{"compound": "NEt3 adsorbed on bare W(110)", "system": "molecularly adsorbed at 0.88 per nm²", "method": "r2SCAN+rVV10", "shortest bond from adsorbate N to surface W [Å]": 2.49, "largest change in C-N bond length on adsorption [Å]": 0.037, "largest change in C-H bond length on adsorption [Å]": 0.018}